Calculated properties

YPt2GaGe (#129), (100) surface, thickness t = 8.3 Å; r²SCAN+SOC; calculated band gap E_g 0.0 eV